Simulation summary

Calculations on CHOH adsorbed on the Ir(111) surface precovered with 3.9 × 10^14 CO/cm² (periodic surface cell of 1.03 square nanometres) with optB88-vdW//rev-vdW-DF2 (remark: the same calculation in rev-vdW-DF2 missed its lab check on clean surfaces) yield a formation energy (against CH4(g), H2O(g) and H2(g)) of 1.15 eV and a change in adsorption energy from the clean surface (positive if weaker) of 0.23 eV.
With HSE06//r²SCAN+rVV10, we obtain for an individual indium adatom on the surface of monolayer 1T-PtSe2 (remark: the same calculation in r2SCAN+rVV10 missed its lab check on barriers; may depend on the cell and k-mesh) a hopping diffusion barrier in the easiest direction of 0.118 eV.
With r²SCAN ΔSCF, we obtain for an In atom (neighbours O at 2.07, 2.10, 2.17, 2.17 and 2.41 Å; nearest metal Zn at 3.06 Å; 2.32 Å from the defect) at an O vacancy (charge +2; the missing O was bonded to 2 In and 1 Ga; nearest metals Ga at 2.1 Å, In at 2.3 Å, In at 3.2 Å, In at 3.2 Å and Zn at 4.0 Å) in reduced-density amorphous InGaZnO4 (ρ = 4.75 g cm⁻³) (remark: not checked against measurements; a learned potential made the glass; includes a lasting rearrangement of the glass; without the cell's charged background, about 0.2 eV higher per unit of positive charge) a core-level In 3d binding-energy shift (relative to its element's mean in the defect-free film) of 0.46 eV.
With RPBE, we obtain for the Sn atom at the Mo/Ta coincidence interface with Mo(110) ∥ bcc Ta(110) (one solute per 0.63 nm² of interface, lattice-matched at 9:8 surface cells with a 19.5° twist, mismatch strain of 1.1% and 1.1% taken up by Ta) (remark: the same calculation in r2SCAN missed its lab check; an idealized interface, with no sites tried inside the Ta; an atom of the conductor has entered the other material) a Rice-Wang change in the work of separation per solute atom (negative if embrittling) (solute on the Mo fracture surface) of -2.76 eV.
Calculations on F at an N vacancy near the interface of hexagonal BN with monolayer MoS2 (1.8 Å into the h-BN from interface 1) with r²SCAN+rVV10 (remark: one site in one model; includes a wider rearrangement of the stack; not checked against measurements) yield a passivation reaction energy (negative if exothermic) exchanging atoms with F2 molecules (Fermi level at mid-gap of monolayer MoS2) of -3.80 eV and a passivation reaction energy (negative if exothermic) from HF, releasing 1/2 H2 (Fermi level at mid-gap of monolayer MoS2) of -0.99 eV.
With HSE, we obtain for S_O in β-Ga2O3 [C2/m] (at the O site with 3 Ga neighbors (average distance 1.91 Å), spin moment 0 μB in the +2 charge state and 1 μB in the +1 charge state) (remark: a lower electronic state was found; one charge is never the lowest (negative U); one vibration describes it poorly; the host also self-traps holes; from an extrapolated curve; such barriers missed their lab check, and real ones can be far lower) a Marcus capture barrier (hole capture at charge +1) of 0.03 eV.
With PBEsol ΔSCF on HSE06 geometries, we obtain for an added Cl atom (bonded to 1 Al at 2.18 Å and 1 In at 2.58 Å with an angle of 108°; 2.1 Å into the amorphous Al2O3 from the interface) at an O vacancy with added Cl (charge +1; 2.1 Å into the amorphous Al2O3 from the interface) in a stack of amorphous Al2O3 on amorphous InGaZnO4 (remark: atoms' shifts narrowly missed their lab check; one small model of the interface; includes a wider rearrangement of the stack) a core-level Cl 2p3/2 binding energy (on a scale that puts the mean O 1s line of the amorphous Al2O3 at 531 eV, calibrated to one measured line of each element) of 199.68 eV.
Calculations on interstitially incorporated Ir in amorphous Ga2O3 (0 charge state, average over supercells) with HSE06 on r²SCAN geometries (remark: not checked against measurements; a learned potential made the glass; charge or spin leaves the guest in some cells; an electronic state is unsure) yield a barrier to migrate 10 Å from its lowest site of 3.11 eV.
With RPBE on r²SCAN geometries, we obtain for vacancy-mediated Re diffusion in Al3 Ni2 [P-3m1] (Ni-substitutional, in a pair with V_Ni, rich limits at Δμ_i = 0 or zero vacancy formation energy, whichever is reached first, without other compounds) (remark: the same calculation in r2SCAN missed its lab check; diffusion in real samples may be far faster) an activation energy of diffusion with equilibrium vacancies (Ni-rich) of 4.10 eV and an activation energy of diffusion with equilibrium vacancies (Al-rich) of 2.62 eV.
With r²SCAN, we obtain for As_O in monoclinic ZrO2 (O site with 3 Zr ligands, mean bond length 2.09 Å, net spin moment 0 μB when the charge is +5 and 1 μB when it is +4, metastable geometry at charge +4) (remark: it has rearranged away from the named sites; one charge is never the lowest (negative U); such values missed their lab check) an emission width at 0 K (electron capture at charge +5) of 0.39 eV.
With BEEF-vdW on rev-vdW-DF2 geometries, we obtain for an ordered monolayer of the phosphonic acid C7H9O3P (R-PO(OH)2 → RPO3H* + ½ H2, R = benzyl) on bare Au(111) (4.58 molecules per nm², 2 per cell) (remark: this kind of calculation missed its lab check; such changes were mostly too negative; without the herringbone reconstruction) a change in work function on coating of -0.04 eV.
With rev-vdW-DF2, we obtain for the band of the N-C stretch of CH3 bonded to N (mixed with the N-C stretch of CH2 bonded to C and N; one mode per cell) at the reacting site after the step O-H* + (O)2Hf(NEtMe)2* → (O)3Hf(NEtMe)* + HNEtMe (earlier: Hf(NEtMe)4 binds at O-H and loses NEtMe as HNEtMe, then the grafted group loses NEtMe as HNEtMe to another O-H) on OH-terminated amorphous SiO2 (4.1 OH nm⁻²) (slab model with a cell area of 1.5 nm²) (remark: such values missed their lab check in r2SCAN+rVV10; one small patch, and a learned potential made the glass; the product may have lower forms) a harmonic wavenumber of 1140 cm-1.
Calculations on one N atom on free-standing graphene with a divacancy (where it lands) with HSE06-D3(BJ) on r²SCAN+rVV10 geometries (remark: bonds of the sheet break open; the spin state depends on the k-mesh) yield a net spin moment of 1 μB.
Calculations on a Zn atom (with a share of the trapped electrons; neighbours O at 1.95 and 2.10 Å; nearest metal Zn at 2.48 Å; 1.43 Å from the defect) at an O vacancy (charge 0; the missing O was bonded to 1 Ga and 3 Zn; nearest metals Zn at 1.4 Å, Zn at 1.8 Å, Zn at 2.1 Å, Ga at 2.2 Å and Ga at 3.5 Å) in a-GaZnO (Ga:Zn = 1:1) with r²SCAN ΔSCF (remark: not checked against measurements; a learned potential made the glass) yield a core-level Zn 2p binding-energy shift (relative to its element's mean in the defect-free film) of 0.10 eV.
With LDA, we obtain for a two-layer stack of CdCl2 atop SnSe2 in antiparallel AbC CbA order (stacking notation starts at the bottom, capitals mark anions, common in-plane lattice imposed on the layers) (remark: not checked against measurements) an energy relative to AbC AcB stacking of 53.35 meV per unit cell, an interlayer spacing between the facing atomic planes of 3.655 Å and an electrostatic potential step (vacuum above minus below) of 49.2 mV.
Calculations on an O atom (bonded to 1 In and 3 Zn at 1.89 to 2.10 Å) in amorphous In-Zn oxide (In:Zn = 1:3) (defect-free, quenched sample 7) with r²SCAN (remark: such values missed their lab check; a learned potential made the glass) yield a quadrupole coupling C_Q of ¹⁷O of -3.84 MHz and a field-gradient asymmetry η of 0.43.